CePuH2Cl4 in #187
functional: r²SCAN+rVV10 shifted to the HSE06 gap
n_⊥c (λ = 589 nm): 1.93
n (E ∥ c, λ = 589 nm): 1.80

TlAuPSe2S in #12
functional: r²SCAN+rVV10 shifted to the HSE06 gap
index of refraction at 589 nm for light polarized 43° from the c-axis: 3.03
principal refractive index at 589 nm (11° from a): 3.09
refractive index n_b at 589 nm: 3.15

Lu2Ge2O7 in #2
functional: r²SCAN shifted to the HSE06 gap
principal refractive index at 589 nm (34° from a): 1.86
index of refraction at 589 nm for light polarized 37° from the c-axis: 1.89
refractive index at 589 nm in a direction 45° from the b axis: 1.92

Cd5V3O(PO4)6 in #15
functional: r²SCAN+U shifted to the HSE06 gap
index of refraction at 589 nm for light polarized 4° from the c-axis: 1.77
refractive index at 589 nm nearly normal to the bc plane: 1.79
refractive index n_b at 589 nm: 1.81

AcNF in #12
functional: r²SCAN shifted to the HSE06 gap
index of refraction at 589 nm for light polarized 27° from the c-axis: 2.20
refractive index n_b at 589 nm: 2.38
principal refractive index at 589 nm (21° from a): 2.55

Hf2ON2 in #1
functional: r²SCAN shifted to the HSE06 gap
index of refraction at 589 nm for light polarized 31° from the c-axis: 2.58
refractive index at 589 nm in a direction 27° from the b axis: 2.59
refractive index at 589 nm in a direction 64° from the b axis: 2.62

Cu9O2(PO4)4(OH)2 in #2
functional: r²SCAN shifted to the HSE06 gap
refractive index at 589 nm in a direction 40° from the b axis: 1.83
principal refractive index at 589 nm (9° from a): 1.97
index of refraction at 589 nm for light polarized 19° from the c-axis: 1.99

Al2O3 in C2/c
functional: r²SCAN shifted to the HSE06 gap
index of refraction at 589 nm for light polarized 31° from the c-axis: 1.69
refractive index n_b at 589 nm: 1.70
principal refractive index at 589 nm (49° from a): 1.70
observed: Al2O3 (sapphire, R-3c): refractive index = 1.765 (single crystal, at 1000 nm, in the basal plane)

BaGeTeO6 in #149
functional: r²SCAN shifted to the HSE06 gap
n_⊥c (λ = 589 nm): 1.82
n (E ∥ c, λ = 589 nm): 1.80

CaTaO2N in Pmc21
functional: r²SCAN shifted to the HSE06 gap
refractive index n_a at 589 nm: 2.27
refractive index n_b at 589 nm: 2.53
n (E ∥ c, λ = 589 nm): 2.80

C10H14N4S2 in #14
functional: r²SCAN+rVV10 shifted to the HSE06 gap
refractive index n_a at 589 nm: 1.75
refractive index n_b at 589 nm: 1.76
RI (λ = 589 nm, ⊥ ab plane): 2.02

SrCdMn2Cl8 in #10
functional: r²SCAN+U+rVV10 shifted to the HSE06 gap
index of refraction at 589 nm for light polarized 44° from the c-axis: 1.82
principal refractive index at 589 nm (45° from a): 1.84
refractive index n_b at 589 nm: 1.84

TiO2 in #62
functional: r²SCAN shifted to the HSE06 gap
refractive index n_a at 589 nm: 2.00
refractive index n_b at 589 nm: 1.95
n (E ∥ c, λ = 589 nm): 1.97
observed: TiO2 (rutile, P42/mnm): refractive index = 2.621 (at 589 nm, in the basal plane), refractive index = 2.5 (at 266 nm, along c, 298 K, bulk)

Cm2SeF4 in #166
functional: r²SCAN shifted to the HSE06 gap
n_⊥c (λ = 589 nm): 2.10
n (E ∥ c, λ = 589 nm): 2.11

Ag2SbPS4 in #8
functional: r²SCAN shifted to the HSE06 gap
refractive index at 589 nm nearly normal to the bc plane: 3.14
refractive index n_b at 589 nm: 3.16
index of refraction at 589 nm for light polarized 9° from the c-axis: 3.77

NaCa2TcN4 in #31
functional: r²SCAN shifted to the HSE06 gap
refractive index n_a at 589 nm: 2.52
refractive index n_b at 589 nm: 2.51
n (E ∥ c, λ = 589 nm): 2.43

Sr4N2Cl5 in Immm
functional: r²SCAN+rVV10 shifted to the HSE06 gap
refractive index n_a at 589 nm: 2.15
refractive index n_b at 589 nm: 1.81
n (E ∥ c, λ = 589 nm): 1.96

Li2Ba2ThS5 in #12
functional: r²SCAN+rVV10 shifted to the HSE06 gap
principal refractive index at 589 nm (28° from a): 2.27
refractive index n_b at 589 nm: 2.37
index of refraction at 589 nm for light polarized 56° from the c-axis: 2.37

MgNb2O4 in #57
functional: r²SCAN shifted to the HSE06 gap
refractive index n_a at 589 nm: 3.47
refractive index n_b at 589 nm: 2.16
n (E ∥ c, λ = 589 nm): 3.46

CsGa3S5 in P21/c
functional: r²SCAN+rVV10 shifted to the HSE06 gap
index of refraction at 589 nm for light polarized 13° from the c-axis: 2.18
refractive index n_b at 589 nm: 2.21
principal refractive index at 589 nm (14° from a): 2.24

CaGeO2(OH)2 in #9
functional: r²SCAN shifted to the HSE06 gap
index of refraction at 589 nm for light polarized 24° from the c-axis: 1.70
refractive index n_b at 589 nm: 1.71
principal refractive index at 589 nm (57° from a): 1.72

RbLiCdS2 in C2/m
functional: r²SCAN+rVV10 shifted to the HSE06 gap
index of refraction at 589 nm for light polarized 31° from the c-axis: 2.04
principal refractive index at 589 nm (40° from a): 2.13
refractive index n_b at 589 nm: 2.15

LiSrNpO5 in C2/c
functional: r²SCAN shifted to the HSE06 gap
principal refractive index at 589 nm (48° from a): 2.03
refractive index n_b at 589 nm: 2.05
index of refraction at 589 nm for light polarized 22° from the c-axis: 2.07

Li2SrTiS4 in #121
functional: r²SCAN shifted to the HSE06 gap
n_⊥c (λ = 589 nm): 2.41
n (E ∥ c, λ = 589 nm): 2.40